reaction Si3H8* → SiH3SiH2* + SiH3* on Si-terminated Mo3Si(110) precovered with 3.7 PF3 per nm², 1.35 nm² cell | optB88-vdW//rev-vdW-DF2 (remark: not checked against measurements; the layer rearranges into a higher form than its reference, and a lower one may exist) | ΔEr (each adsorbed species calculated separately) -0.39 eV
the reaction CH3CNC(CH2)CH2* → CH2C(CH2)NCCH2* + H* on Co/Si-terminated CoSi2(110) | rev-vdW-DF2 (remark: not checked against measurements; the surface itself rearranges) | ΔEr (each adsorbed species calculated separately) 0.21 eV
the reaction Cu(cyclo[CH2CH2CHCHCH2CHCHCH])(hfac)* → Cu(hfac)* + cyclo[CH2CH2CHCHCH2CHCHCH]* on Al/Cu-terminated θ-CuAl2(101), hfac: hexafluoroacetylacetonate | RPBE//rev-vdW-DF2 (remark: this method puts whole depositions too far uphill; a bond is so stretched that an adsorbate may be little more than its pieces) | ΔEr (each adsorbed species calculated separately) -0.66 eV
the reaction H2O* → OH* + H* on Al-terminated D023-ZrAl3(110) | r²SCAN+rVV10//rev-vdW-DF2 (remark: not checked against measurements) | ΔEr (each adsorbed species calculated separately) -1.45 eV
β-Si3N4(0001) substrate with reactive-site densities of 6.0 NH2/nm² and 6.0 NH/nm², reaction N-SiH2(NEt2)* + NH2 → N-SiH(NH2)(NEt2)* + H (ligand's substitution by a radical; following N-H* + SiH2(NEt2)2 → N-SiH2(NEt2)* + HNEt2; the grafted Si is bonded to one NH of the surface), 1.50 nm² cell | HSE06-D3(BJ)//r²SCAN+rVV10 (remark: not checked against measurements) | energy change on going from the separated reactants to the separated products -0.81 eV | E(adsorbed products) − E(separated reactants), before desorption -0.85 eV | energy of desorption of the gaseous product 0.04 eV
decomposition of chemisorbed or physisorbed AlCl3F to surface-bound AlCl2F and Cl on Al/Ru-terminated RuAl(110) | r²SCAN+rVV10//rev-vdW-DF2 (remark: this method puts whole depositions too far uphill; the slab's lower magnetic state isn't used) | ΔEr (each adsorbed species calculated separately) -0.52 eV
reaction HCl* → Cl* + H* on Si-terminated IrSi(011) (axes b < a < c) precovered with 8.9 Cl per nm², 1.57 nm² cell | rev-vdW-DF2 (remark: not checked against measurements) | ΔEr (each adsorbed species calculated separately) -0.76 eV
elementary step AlHF2* + * → AlF2* + H* on NiAl(100) with Al termination | rev-vdW-DF2 (remark: this method puts whole depositions too far uphill) | ΔEr (each adsorbed species calculated separately) 0.03 eV